Computed values

We ran optB88-vdW on AlO(OH) (aluminium oxyhydroxide) in No. 31 and found that its formation energy is -2.49 eV/atom. When AlO(OH) (diaspore) is measured, the formation enthalpy is -1002.7 kJ/mol (298 K, recommended value, calorimetry).
When rhombohedral chromium tribromide is calculated with PBE+D3 (remark: D3 may have made this false), the highest phonon at Γ with LO-TO splitting is 302 cm⁻¹.
When gillespite I (BaFeSi4O10) is calculated with r2SCANh, the formation energy is -2.95 eV/atom.
We ran rVV10 on 2H-SnS2 in P-3m1 and found that its formation energy is -0.40 eV/atom. Measurements on it find a formation enthalpy of -36.7 kcal/mol, or -0.53 eV/atom (berndtite).